Simulation summary

Task: estimate the scalar-relativistic r2SCAN result for the O–Ge pair (neutral atoms, isolated) (lowest electronic state found, head-on collision, by centre-of-mass energy) (remark: not checked against measurements).
Answer: minimum internuclear distance at a collision energy of 1000 eV 0.3984 Å and minimum internuclear distance at a collision energy of 3000 eV 0.2548 Å

Q: What does scalar-relativistic CCSD(T) give for the Ni–Pd pair (neutral atoms, isolated) (lowest electronic state found, head-on collision, by centre-of-mass energy) (remark: not checked against measurements)?
A: The minimum internuclear distance at a collision energy of 1000 eV is 0.607 Å and the minimum internuclear distance at a collision energy of 3000 eV is 0.4355 Å.

Q: What does scalar-relativistic LDA give for the N–Na pair (neutral atoms, isolated) (lowest electronic state found, head-on collision, by centre-of-mass energy) (remark: not checked against measurements)?
A: The minimum internuclear distance at a collision energy of 1000 eV is 0.2764 Å and the minimum internuclear distance at a collision energy of 3000 eV is 0.1522 Å.

Task: estimate the scalar-relativistic ωB97M-V result for the Si–Se pair (neutral atoms, isolated) (lowest electronic state found, head-on collision, by centre-of-mass energy) (remark: not checked against measurements).
Answer: minimum internuclear distance at a collision energy of 1000 eV 0.4944 Å and minimum internuclear distance at a collision energy of 3000 eV 0.3249 Å

Q: What does scalar-relativistic PBE0 give for the P–Re pair (neutral atoms, isolated) (lowest electronic state found, head-on collision, by centre-of-mass energy) (remark: not checked against measurements; lacks spin-orbit coupling, which matters here)?
A: The minimum internuclear distance at a collision energy of 1 eV is 1.667 Å, the minimum internuclear distance at a collision energy of 3 eV is 1.612 Å, the minimum internuclear distance at a collision energy of 10 eV is 1.484 Å, the minimum internuclear distance at a collision energy of 30 eV is 1.299 Å, the minimum internuclear distance at a collision energy of 100 eV is 1.040 Å and the minimum internuclear distance at a collision energy of 300 eV is 0.809 Å.

Q: What does scalar-relativistic r2SCAN give for the Ni–Ru pair (neutral atoms, isolated) (lowest electronic state found, head-on collision, by centre-of-mass energy) (remark: not checked against measurements)?
A: The minimum internuclear distance at a collision energy of 1000 eV is 0.603 Å and the minimum internuclear distance at a collision energy of 3000 eV is 0.4294 Å.

Task: estimate the scalar-relativistic Hartree-Fock result for the Ga–Ge pair (neutral atoms, isolated) (lowest electronic state found, head-on collision, by centre-of-mass energy) (remark: not checked against measurements).
Answer: minimum internuclear distance at a collision energy of 1000 eV 0.575 Å and minimum internuclear distance at a collision energy of 3000 eV 0.4003 Å

Task: estimate the scalar-relativistic MP2 result for the Na–Se pair (neutral atoms, isolated) (lowest electronic state found, head-on collision, by centre-of-mass energy) (remark: not checked against measurements).
Answer: minimum internuclear distance at a collision energy of 1 eV 1.844 Å, minimum internuclear distance at a collision energy of 3 eV 1.710 Å, minimum internuclear distance at a collision energy of 10 eV 1.461 Å, minimum internuclear distance at a collision energy of 30 eV 1.170 Å, minimum internuclear distance at a collision energy of 100 eV 0.890 Å and minimum internuclear distance at a collision energy of 300 eV 0.676 Å